First-principles data

We ran r²SCAN on MgSnSe2 (R-3m) and found that its electron effective mass in the ab plane is 0.39 m₀ and its electron effective mass along c is 0.20 m₀.
When Li8FeO6 (P-1) is calculated with r2SCAN+U, the electron m* at 3° relative to the c axis is 3.0 m₀, the effective mass mn* for electrons 2° away from the a axis is 5.5 m₀ and the electron effective mass at 3° from the normal to the ac plane is 43 m₀.